First-principles data

Crystal & Symmetry & System & Functional & Calculated VBM–CBM gap [eV] \\
\hline
Co4 Ni1 Ru1 & P3m1 & - & r2SCAN & 0.00 \\
C$_{34}$H$_{16}$ & P2$_{1}$/c & biaxial ε$_{∥}$ = -1.5%, (001) plane & HSE06+D3 & 1.97 \\